DFT results

When NiIr<sub>2</sub>F<sub>9</sub> in P321, #150 is calculated with DFT-r2SCAN, the sizes of spin moments (with spin-orbit coupling, Ni) is 1.71 μB, the sizes of spin moments (with spin-orbit coupling, Ir) is 0.01 μB and the net spin moment (with spin-orbit coupling) is 1.98 μB per formula unit.
When L10 MnIr in P4/mmm, #123 is calculated with DFT-r2SCAN, the sizes of spin moments (with spin-orbit coupling, Mn) is 3.41 μB.
When SnVO<sub>2</sub> in R-3m, #166 is calculated with DFT-r2SCAN, the sizes of spin moments (with spin-orbit coupling, V) is 1.50 μB.
We ran r2SCAN+rVV10 on BiCmCl<sub>6</sub> in C2, #5 and found that its sizes of spin moments (with spin-orbit coupling, Cm) is 6.51 μB and its net spin moment (with spin-orbit coupling) is 6.84 μB per formula unit.
We ran r2SCAN+U+rVV10 on Mn<sub>2</sub>SnBr<sub>6</sub> in C2/m, #12 and found that its sizes of spin moments (with spin-orbit coupling, Mn) is 4.57 μB.
When SrPu<sub>3</sub>Br<sub>8</sub> in R-3m, #166 is calculated with r2SCAN+rVV10, the sizes of spin moments (with spin-orbit coupling, Pu) is 5.33 μB and the net spin moment (with spin-orbit coupling) is 17.59 μB per formula unit.
We ran DFT-r2SCAN on BaSbF<sub>6</sub> in C2/m, #12 and found that its sizes of spin moments (with spin-orbit coupling, Sb) is 0.17 μB.
We ran DFT-r2SCAN on Pu<sub>4</sub>Fe<sub>3</sub>Al<sub>16</sub> in P4/mmm, #123 and found that its sizes of spin moments (with spin-orbit coupling, Pu) is 4.69 μB and its net spin moment (with spin-orbit coupling) is 0.98 μB per formula unit.
We ran DFT-r2SCAN on Bi5Fe2O12 in C2/m and found that its sizes of spin moments (with spin-orbit coupling, Fe) is 3.41 μB.
We ran r2SCAN+U on FePdTeO<sub>6</sub> in P4<sub>2</sub>nm, #102 and found that its sizes of spin moments (with spin-orbit coupling, Fe) is 3.95 μB, its sizes of spin moments (with spin-orbit coupling, Pd) is 0.51 μB and its net spin moment (with spin-orbit coupling) is 4.00 μB per formula unit.
When BaFeTeO<sub>6</sub> in C2, #5 is calculated with DFT-r2SCAN, the sizes of spin moments (with spin-orbit coupling, Fe) is 3.12 μB.
When Sr<sub>3</sub>Cu<sub>2</sub>O<sub>4</sub>I<sub>2</sub> in I4/mmm, #139 is calculated with r2SCAN+rVV10, the sizes of spin moments (with spin-orbit coupling, Cu) is 0.48 μB.
We ran DFT-r2SCAN on BiMn(AsO<sub>4</sub>)<sub>2</sub> in Imm2, #44 and found that its sizes of spin moments (with spin-orbit coupling, Mn) is 3.99 μB.
When TiAu2 in I4/mmm is calculated with DFT-r2SCAN, the sizes of spin moments (with spin-orbit coupling, Ti) is 0.62 μB.
We ran r2SCAN+rVV10 on FePtTe4 in P2/m and found that its sizes of spin moments (with spin-orbit coupling, Fe) is 2.19 μB.
We ran r2SCAN+rVV10 on NiCoMnTe<sub>3</sub> in P2<sub>1</sub>/m, #11 and found that its sizes of spin moments (with spin-orbit coupling, Ni) is 0.45 μB, its sizes of spin moments (with spin-orbit coupling, Co) is 1.81 μB and its sizes of spin moments (with spin-orbit coupling, Mn) is 3.83 μB.